DFT results

Crystal & Space group & Functional & Remark & net spin moment [μB per atom] \\
\hline
Fe6HoGe6 & Cmcm & r²SCAN & 4f moments left out & 0.00 \\
V16FeBi15O64 & I-4m2 & r²SCAN & the magnetic order is undecided & 0.05 \\